First-principles data

interstitial F at the AlAs/GaAs(001) interface, 1.56×10¹⁴/cm² / HSE06 / segregation energy from bulk GaAs: -0.82 eV / segregation energy from bulk AlAs: -0.11 eV / ΔE for solute transfer (bulk GaAs → bulk AlAs): -0.71 eV
Fm-3m Ac(110) on I-42d MgSiAs2(101) / r2SCAN+rVV10 / shortest nearest-neighbor distance across the interface: 3.06 Å / interface dipole: -0.98 eV
SrGe on O-terminated diamond(001) / r2SCAN / γ$_{int}$: -3.64 J/m²
C_(Ge,Si) at the Ti$_{5}$Si$_{3}$(0001)/Si$_{0.5}$Ge$_{0.5}$(111) interface, 1.88×10¹⁴/cm² / r2SCAN (remark: another sort of site lies lower; a lone dopant may differ; an idealized interface; this method failed its lab check) / Schottky barrier height change for electrons relative to the clean interface: -0.07 eV
Sr-terminated SrSnO$_{3}$(010) with a Pd(111) overlayer / r2SCAN+rVV10 (remark: this method failed a lab check: a work of adhesion's change between two substrates) / work of separation W$_{sep}$: 1.07 J/m² / interfacial work of adhesion (bounded above by 2γ of the metal): 1.07 J/m² / contact angle: 116 °
Pnma TiSi(001) on P-4m2 InGaP2(100) [zincblende (110)] / r2SCAN+rVV10 with HSE06 band edges (remark: this method failed a lab check: a barrier's change between two metals on one substrate) / n-type SBH: 0.80 eV / p-type SBH: 0.99 eV
a-Y$_{0.7}$Ti$_{0.3}$O$_{1.65}$ on 4H-SiC / r2SCAN with hybrid band edges (remark: a learned potential made the glass) / valence-edge offset (barrier for holes from 4H-SiC into Y$_{0.7}$Ti$_{0.3}$O$_{1.65}$): 2.52 eV
a-In$_{0.8}$Hf$_{0.2}$O$_{1.6}$ on GaN / dielectric-dependent PBE0 (remark: a learned potential made the glass) / computed electronic band gap of the insulating layer: 3.188 eV